Au1 Ba1 K1 Pd3 (space group R3m) was studied in DFT-r2SCAN, where its energy of formation equals -0.49 eV per atom.